Calculated properties

Compound  System  Functional  Remark  Quadrupole coupling C_Q of ⁷¹Ga [MHz]
amorphous 1:3:6 indium-gallium-zinc oxide  Ga atom (bonded to 5 O; to 4 O without the defect; 2.96 Å from the defect) at interstitial H (charge -1; as a hydroxyl; nearest metals Zn at 2.4 Å, Zn at 2.4 Å, Ga at 2.6 Å, In at 2.7 Å and Ga at 3.0 Å)  HSE06 on r2SCAN geometries  such values missed their lab check; a learned potential made the glass; metals trap two of the electrons, and in HSE06 such forms are almost never as stable as charge +1; includes a lasting rearrangement of the glass  -21.7